r²SCAN predicts that cleavage through a sheet of W on Rh sites in the (111) plane of rhodium (Rh) (Fm-3m) (W coverage 4.0 atoms nm⁻² or 1 per 4 primitive 1×1 cells, no net cell charge, cleavage through a 2.19 Å interlayer gap) (remark: not checked against measurements; r2SCAN probably overstates the clean faces' magnetism) has a change in the rigid work of separation per W atom (from the pure crystal's) of 0.77 eV, a peak traction (in rigid separation) of 37.5 GPa and a relative change in the peak traction (from the pure crystal's) of 8.6 %.